r2SCAN with spin-orbit coupling run on Cs2AuO2I in No. 11 finished: r2SCAN spin splitting at the valence band maximum = 0.000 meV, αR (VBM, r2SCAN) = 0.00 eV Å, CBM spin splitting (r2SCAN) = 0.000 meV, r²SCAN conduction-band-edge Rashba constant = 0.00 eV Å, valley splitting energy at the top of the valence band with the r2SCAN meta-GGA = 0.000 meV